DFT results

Q: What does r2SCAN give for KHo(CO3)2 (C2/c)?
A: The hole polaron level depth (ε_pol − E_VBM) is 2.64 eV and the hole self-trapping energy is 0.94 eV.

Task: estimate the r2SCAN result for CaScO2Cl (C2/m).
Answer: hole polaron level depth (ε_pol − E_VBM) 1.94 eV and hole self-trapping energy 0.66 eV

Q: What does r2SCAN+rVV10 give for rubidium sodium holmium chloride (Rb2NaHoCl6) (I4/m)?
A: The hole polaron level depth (ε_pol − E_VBM) is 3.08 eV and the hole self-trapping energy is 1.10 eV.

Q: What does r2SCAN give for Bi2 O13 P4 (C2/c)?
A: The hole polaron level depth (ε_pol − E_VBM) is 2.38 eV and the hole self-trapping energy is 0.93 eV.

Q: What does r2SCAN give for neodymium orthotantalate (C2/c)?
A: The hole polaron level depth (ε_pol − E_VBM) is 1.66 eV and the hole self-trapping energy is 0.49 eV.

Q: What does r2SCAN give for Cs1 Dy1 O8 S2 (P-3m1)?
A: The hole polaron level depth (ε_pol − E_VBM) is 2.90 eV and the hole self-trapping energy is 1.25 eV.

Task: estimate the r2SCAN+rVV10 result for cesium zinc chloride (Cs3ZnCl5) (I4/mcm).
Answer: hole polaron level depth (ε_pol − E_VBM) 2.36 eV and hole self-trapping energy 0.74 eV

Task: estimate the r2SCAN result for Nd3BiO4Cl4 (Pmm2).
Answer: hole polaron level depth (ε_pol − E_VBM) 1.02 eV

Q: What does r2SCAN give for monoclinic rubidium tantalate?
A: The hole polaron level depth (ε_pol − E_VBM) is 2.12 eV and the hole self-trapping energy is 0.85 eV.

Task: estimate the r2SCAN result for Sc2(HPO3)3 (P63/m).
Answer: hole polaron level depth (ε_pol − E_VBM) 2.58 eV and hole self-trapping energy 1.10 eV

Q: What does r2SCAN give for Ca2(CN2)Cl2 (C2/m)?
A: The hole polaron level depth (ε_pol − E_VBM) is 1.49 eV and the hole self-trapping energy is 0.59 eV.

Q: What does r2SCAN give for dysprosium orthoborate (P-1)?
A: The hole polaron level depth (ε_pol − E_VBM) is 2.45 eV and the hole self-trapping energy is 0.94 eV.

Task: estimate the r2SCAN result for YBi3(AsO4)4 (P-4).
Answer: hole polaron level depth (ε_pol − E_VBM) 0.93 eV and hole self-trapping energy 0.18 eV

Task: estimate the r2SCAN result for NdCuO2 (R-3m).
Answer: hole polaron level depth (ε_pol − E_VBM) 0.95 eV and hole self-trapping energy 0.34 eV

Task: estimate the r2SCAN result for I6 K5 Na1 O18 (P1).
Answer: hole polaron level depth (ε_pol − E_VBM) 2.03 eV and hole self-trapping energy 0.47 eV

Q: What does r2SCAN+rVV10 give for KI (Fm-3m)?
A: The hole polaron level depth (ε_pol − E_VBM) is 1.84 eV, the hole self-trapping energy is 0.45 eV and the hole polaron hopping barrier is 0.24 eV.

Task: estimate the r2SCAN+rVV10 result for CsCl-type caesium bromide (Pm-3m).
Answer: hole polaron level depth (ε_pol − E_VBM) 2.52 eV, hole self-trapping energy 0.72 eV and hole polaron hopping barrier 0.28 eV

Q: What does r2SCAN give for lithium calcium oxide (Li2CaO2) (P-3m1)?
A: The hole polaron level depth (ε_pol − E_VBM) is 1.43 eV and the hole self-trapping energy is 0.44 eV.

Task: estimate the r2SCAN result for diaspore (AlO(OH)) (Pnma).
Answer: hole polaron level depth (ε_pol − E_VBM) 2.43 eV and hole self-trapping energy 0.83 eV